harmonic transition-state theory on RPBE//rev-vdW-DF2 gives the reaction Mo(CH2CHCH2)Cp(CO)2* → Mo(CH2CHCH)Cp(CO)2* + H* on Mo(110) precovered with 2.9 CH2CHCH2 per nm² (1.75 nm² cell) (remark: the layer rearranges into a higher form than its reference, and a lower one may exist; the search may have missed a lower arrangement of the layer; only an estimate, as no saddle converged; may be too fast, as any rise to the separated fragments isn't counted) a log10 of the reaction probability per collision from the gas (300 °C, if the layer doesn't block it) of -17.3.